{"compound": "trigonal AgCdLaP2", "space_group": "P3m1", "system": "gap: HSE06, wavelength: 589, thickness: 500", "method": "r²SCAN with independent particles and HSE06's gap, at long wavelengths", "independent-particle refractive index in the long-wavelength limit": 3.56, "independent-particle birefringence Δn in the long-wavelength limit": 0.043}
{"compound": "Sc2O3", "space_group": "R-3c", "method": "DFT (r2SCAN)", "calculated band-gap energy [eV]": 4.8, "experiment": "Sc2O3 (cubic, Ia-3): band gap 6.0 eV"}